| formula | space group | system | method | remark | lowest optical phonon at the zone centre (negative if imaginary) [cm⁻¹] |
|---|---|---|---|---|---|
| Mn$_{3}$NP | Cmcm | - | DFT (r2SCAN) | doubtful | 142.1 |
| PbFI | - | sheet, +1% uniaxial strain in its plane, at right angles to a shortest lattice vector | DFT (LDA) | - | 42.65 |
| TiHfCr | Imma | - | DFT-PBEsol | - | -85.65 |
| NbAu$_{2}$Co | P4/mmm | - | SevenNet-0 (machine-learned potential) | doubtful: it relaxed to a cell whose proportions differ from the given one's by over 8% | 46.13 |